Simulation summary

At the DFT-r2SCAN level, a (10-14)-oriented surface of aluminium carbide (Al4C3) (R-3c) shows a surface energy per unit area of 0.77 J/m².
According to r2SCAN+rVV10, a (100)-oriented surface of Na5 Se8 Ta1 W1 (P-4) has a surface energy per unit area of 0.29 J/m².
At the DFT-r2SCAN level, a (100)-oriented surface of Hf1 N32 Os1 Sr24 W6 (P1) shows a surface energy per unit area of 0.76 J/m².
According to DFT-r2SCAN, the (102) surface of Mg6Hf9N16 (I-42m) has a surface energy per unit area of 2.75 J/m².
At the DFT-r2SCAN level, a (010)-oriented surface of Be1 Mn1 O5 Sr2 (Imma) shows a surface energy per unit area of 0.45 J/m².
At the r2SCAN+rVV10 level, the (201) surface of MoRe16OsAs42 (Cm) shows a surface energy per unit area of 1.30 J/m².
At the r2SCAN+rVV10 level, a (0001)-oriented surface of Hf1 N2 Sn1 (R3m) (remark: may be polar) shows a surface energy per unit area of 0.48 J/m².
According to r2SCAN+rVV10, the (001) surface of Cs6Pb5InBr18 (P-1) has a surface energy per unit area of 0.24 J/m².
At the DFT-r2SCAN level, a (203)-oriented surface of Hf1 O6 Zr2 (P42/nmc) shows a surface energy per unit area of 1.42 J/m².
According to DFT-r2SCAN, a (010)-oriented surface of N18 Nb35 W1 (Cm) has a surface energy per unit area of 2.80 J/m².
According to DFT-r2SCAN, a (201)-oriented surface of Co1 S1 Se1 (P213) has a surface energy per unit area of 0.72 J/m².
According to DFT-r2SCAN, a (120)-oriented surface of Ba1 Hf1 O8 Sr3 Ti1 (Amm2) has a surface energy per unit area of 1.05 J/m².
According to DFT-r2SCAN, a (10-11)-oriented surface of Ag1 Ba3 O6 Sb1 (R-3c) (remark: may be polar) has a surface energy per unit area of 0.97 J/m².
According to DFT-r2SCAN, a (20-21)-oriented surface of Ba1 Ca3 Li6 N8 P2 (P-3m1) has a surface energy per unit area of 0.69 J/m².
At the DFT-r2SCAN level, a (110)-oriented surface of Be1 P4 Zn1 (P41) shows a surface energy per unit area of 0.94 J/m².
According to DFT-r2SCAN, a (011)-oriented surface of Nd3 Os4 Si12 Sr1 (Imm2) has a surface energy per unit area of 1.46 J/m².